First-principles data

Within DFT-r2SCAN, an O atom (bonded to 2 In, 1 Ga and 1 Zn; 3.50 Å from the defect) at interstitial H (charge -1; as a hydroxyl; nearest metals Zn at 2.6 Å, In at 2.7 Å, In at 2.7 Å, Ga at 3.0 Å and Ga at 3.3 Å) in low-density non-crystalline InGaZnO$_{4}$ (mass density 5.24 g/cm³) (remark: such values missed their lab check; a learned potential made the glass; metals trap two of the electrons, and in HSE06 such forms are almost never as stable as charge +1; includes a lasting rearrangement of the glass) is found to have an oxygen-17 quadrupolar coupling C_Q of 3.10 MHz and an EFG asymmetry parameter η of 0.07.